Computed values

m-ZrO2(-111) fluorinated to 18.0 F per nm², reaction Zr* + CH3CN(g) → Zr(CH3CN)* at a top Zr atom (originally bonded to 6 F; already out on the surface, 6.4 Å from its lattice site), rebuilt surface structure, A_cell = 1.33 nm² by ωB97M-V//r²SCAN+rVV10 (remark: not checked against measurements; includes a rearrangement of the surface; the surface has many rebuilt forms, and lower ones may exist; the surface is metastable, as it has a lower form) → reaction energy of the ligand uptake step -1.54 eV
bare ruthenium (0001) substrate, gain peak (mostly the rock of CH3 bonded to N; the higher in wavenumber of 2 such) in the infrared difference spectrum (after less before, reacting groups only, field normal to the surface, 20 cm-1 line width) of the step Ti(NMe2)4 → Ti(NMe2)3* + NMe2*, simulation cell of 1.0 nm² by r²SCAN+rVV10 (remark: such values missed their lab check in r2SCAN+rVV10; the product may have lower forms) → harmonic frequency 1265 cm-1
tetragonal Fe-doped BaTiO3 with the Fe_Ti–V_O pair sitting at its 180° (100) domain wall, coherently strained to SrTiO3 in the ab plane, complex in the +1 charge state occupying (0.5, 0.5, 0.5) and (0, 0.5, 0.5) of the nonpolar parent structure, one every 65 Å² of wall, wall moves with no bowing or kinks allowed by PBEsol on r²SCAN+rVV10 geometries (remark: not checked against measurements) → domain-wall motion barrier without the defect, for the same wall area 0.335 eV
gaseous AlMe3(NCMe), name: (acetonitrile)trimethylaluminium by binary-encounter-Bethe (BEB) theory on G0W0 levels//ωB97X-D3(BJ) (remark: not checked against measurements) → k_iz (Maxwellian, T_e = 2 eV) 6.9e-16 m³/s, k_iz (Maxwellian, T_e = 3 eV) 5.1e-15 m³/s, k_iz (Maxwellian, T_e = 5 eV) 3.1e-14 m³/s, k_iz (Maxwellian, T_e = 10 eV) 1.5e-13 m³/s
GeTe (germanium(II) telluride) [R3m, #160], polar rhombohedral structure, shear on the (11-20) plane along [-1101], other stress components relaxed by r²SCAN (remark: the structure may change to another form before the highest stress) → true stress in shear at 5.7% strain 1.91 GPa, true stress in shear at 6.1% strain 2.03 GPa, true stress in shear at 7% strain 2.22 GPa, true stress in shear at 8.8% strain 2.53 GPa, true stress in shear at 10.5% strain 2.70 GPa, true stress in shear at 11.3% strain 2.72 GPa
NbSi2 (niobium disilicide) [P6_222, #180], Nb-site Pd by optB86b-vdW on r²SCAN geometries (remark: not checked against measurements) → defect formation energy of dissolved Pd, chemical potentials fixed by bulk Pd and bulk Nb 1.83 eV
extra Y atom in organosilicate glass (SiCOH) whose bridges are one-quarter CH2, E_F − E_VBM = E_g/2 by DD-PBE0 on r²SCAN geometries (remark: not checked against measurements; the glass is a bond-switching model) → equilibrium charge state 1 e
H/Si0.5Ge0.5(100)-(2×1) (1 H per dimer atom) + HF (4.9 nm⁻²), recoil ejection of SiF3 from the surface, SiF3 with 1 Si-Ge bond to the surface given a translational kick straight out along the normal, its Si starting 1.44 Å under the highest atom, in a 1.22 nm² cell at 0 K by r²SCAN (remark: not checked against measurements) → energy required to fully detach neutral SiF3 without re-optimisation of either fragment 3.21 eV
NiAl (nickel monoaluminide) [Pm-3m, #221], Hf diffusion by exchange with a vacancy, from Hf_Ni plus V_Ni, ground-state pair has Hf moved to the Al sublattice, rich-limit chemical potentials from the elements or vanishing vacancy formation energy, competing compounds neglected by r²SCAN (remark: this method missed its lab check; an upper bound; diffusion in real samples may be far faster) → Ni-rich activation energy for diffusion via equilibrium vacancies 3.39 eV, Al-rich activation energy for diffusion via equilibrium vacancies 2.34 eV
an extra Ir atom in amorphous ZrO2, charge +3, mean over cells' lowest sites by r²SCAN (remark: a learned potential made the glass) → Ir Bader charge 1.39 e, M_tot 0.0 Bohr magnetons
H⁺ release from aqueous [Cd(C5H7O2)(H2O)4]⁺ to form dissolved [Cd(C5H7O2)(OH)(H2O)3], ligand, in any protonation state: acetylacetonate by PBE0-D3(BJ)/SMD//B3LYP-D4 with 12 explicit outer waters (remark: the same calculation in ωB97M-V/SMD missed its lab check; the method's mean absolute error on like measurements is 2.2 log units) → pK_a at 25 °C 8.2
gaseous ScCl2(NEt2), name: dichloro(diethylamido)scandium by G0W0@ωB97X-D3(BJ)//ωB97X-D3(BJ) (remark: not checked against measurements) → ionization energy of occupied level 1, counted from the highest, degenerate levels grouped 8.7 eV, ionization energy of occupied level 2, counted from the highest, degenerate levels grouped 11.1 eV, ionization energy of occupied level 3, counted from the highest, degenerate levels grouped 11.2 eV, ionization energy of occupied level 4, counted from the highest, degenerate levels grouped 11.4 eV, ionization energy of occupied level 5, counted from the highest, degenerate levels grouped 11.8 eV, ionization energy of occupied level 6, counted from the highest, degenerate levels grouped 12.3 eV
orthorhombic Hf0.5Zr0.5O2 sandwiched between two TiN(111) electrodes with 5.6 extra O/nm², Ti atom (bonded to 3 N at 1.98 to 2.11 Å, 2 O at 2.15 to 2.17 Å and 1 Cl at 2.35 Å; bonded to the added Cl; in the electrode's outer plane that the polarization points towards) at Cl on O's site (1.5 Å into the orthorhombic Hf0.5Zr0.5O2 from the electrode's outer plane that the polarization points towards) in a stack by LAK ΔSCF on r²SCAN geometries (remark: atoms' shifts narrowly missed their lab check; one small model of the interface; the oxide has a head-to-head domain wall) → ΔE_B(Ti 2p) relative to the same atom in the defect-free system -0.38 eV
the intermediate in the aqueous cleavage of the Si-C bond of SiF3-CH2SiH3 (a cluster model of SiC or SiCO) by two HF, 3 further explicit waters, etchant at 1 mol/L, its parts already together, associative path; at this point: adduct by B3LYP-D4/C-PCM → Si–C distance to the leaving group 1.853 Å
the gas-phase ligand exchange PtH2F4 + BH3 → PtH3F3 + BH2F by ωB97X-D3(BJ) (remark: a species has a lower, rearranged form) → Pt-H distance (new bond, first product) 1.55 Å, Mayer bond index for the Pt-H bond formed in the first product 0.85, charge on Pt in the first product from Hirshfeld population analysis 0.66 e
4H-SiC(0001) surface with each topmost Si atom terminated by one H atom, etch step (*C)3Si• + COF2(g) → (*C)3SiF + COF(g) (the dangling bond taking F from COF2), in-plane cell area of 0.98 nm² by transition-state theory on HSE06-D3(BJ)//r²SCAN+rVV10 with a ωB97M-V cluster correction (remark: r2SCAN+rVV10 missed its lab check on barriers; on the hexagonally stacked one of this polytype's two terraces; semilocal DFT tends to lower or remove radicals' barriers) → log₁₀ of the barrier-crossing rate (s⁻¹ per free site) from the gas phase at 25 °C and 1 Torr -14.6, log₁₀ of the barrier-crossing rate (s⁻¹ per free site) from the gas phase at 250 °C and 1 Torr -7.0, log₁₀ of the barrier-crossing rate (s⁻¹ per free site) from the gas phase at 600 °C and 1 Torr -2.7, log10 of the rate constant in s⁻¹ for passage from the adsorbed state through the TS at 25 °C -6.2
wurtzite aluminium nitride, Al-site Zr paired with Al-site Zn, charge 0, atom: Zn with 4 N at 2.00 to 2.06 Å, part of the defect by HSE06 ΔSCF on r²SCAN geometries (remark: such values missed their lab check, which had only other elements) → Zn 2p core-level binding energy shift relative to substitutional Zn on the Al site in charge state -1 0.63 eV
zinc-blende AlAs [F-43m], Cu on Al's site, in its lowest form at each charge by HSE06 (remark: not checked against measurements) → defect relaxation volume in charge state -2 at E_F = E_VBM -1.2 Å3, relaxation volume in charge state -2 with the Fermi level at the conduction band minimum 5.7 Å3, slope of defect formation energy vs. (001) biaxial tensile strain, charge state -2, Fermi level at VBM 6 meV/%, strain sensitivity of the charged-state formation energy at the VBM, q = -2, uniaxial tensile stress along [110], signed per unit tensile strain 3 meV/%
IrAl [Pm-3m], randomly placed Si atoms on Al sites, 2.8 per 100 lattice sites, or 6% of the Al sites by PBEsol → minimum interatomic distance r_min for Si-Si pairs 3.06 Å, d_min(Si–Al) 2.98 Å, d_min(Si–Ir) 2.51 Å, minimum interatomic distance r_min for Al-Al pairs 2.94 Å, d_min(Al–Ir) 2.55 Å, minimum interatomic distance r_min for Ir-Ir pairs 2.88 Å
one additional S atom incorporated in an amorphous Ta4N5 matrix, in one cell, at the highest saddle of the easiest endless path, with nearby atoms N 1.60, Ta 2.45, Ta 2.47, Ta 2.66, Ta 2.92, Ta 3.12 Å away by r²SCAN (remark: a learned potential made the glass; no mode is imaginary here, as the unstable one also moves the host) → lowest of the three local vibrational mode (LVM) frequencies of S in the frozen host 252 cm-1, middle of the three S normal-mode frequencies in a rigid host 363 cm-1, highest of the three normal-mode frequencies of sulfur in a rigid host 577 cm-1
clean GaAs (111)A substrate with the (2×2) surface structure, reaction InCH3(g) → InCH3* (adsorption of a growth species), surface supercell of 1.66 nm² by HSE06-D3(BJ)//r²SCAN+rVV10 (remark: not checked against measurements) → energy change on adsorption ΔE -1.11 eV
interstitial H in amorphous In-Ga-Sn-Zn oxide (In:Ga:Sn:Zn = 2:1:1:2), 145-atom sample no. 4, Fermi level at the conduction band minimum, against ½H2 by HSE06 (remark: a learned potential made the glass; not checked against measurements) → site-minimum formation energy, charge +1 -1.32 eV, formation energy E_f at the most favorable site for charge -1, with the -1 state restricted to the hydride 0.96 eV, formation energy at the energetically preferred site for a hydroxyl beside a pair of trapped electrons, net charge -1 0.32 eV
monoclinic ZrO2 [P21/c], Ta on Zr's site next to Y on Zr's site, in its lowest form at each charge by HSEsol (remark: not checked against measurements) → defect relaxation volume in charge state -1 at E_F = E_VBM 5.4 Å3, relaxation volume in charge state -1 with the Fermi level at the conduction band minimum 4.3 Å3
β-gallia, Ga-site Ag, charge +1, spin 1/2, on the Ga site with 6 O at a mean 2.00 Å, about C1 symmetry, nucleus: O with 3 Ga at 1.92 to 2.13 Å and 1 Ag at 2.04 Å, 2.7 Å from the atom with the most spin by HSE06 → principal component of A(¹⁷O) with the smallest absolute value -6.44 MHz, oxygen-17 hyperfine interaction tensor eigenvalue with the middle absolute value -6.64 MHz, principal component of A(¹⁷O) with the largest absolute value -28.5 MHz, A_iso^core(¹⁷O) 5.75 MHz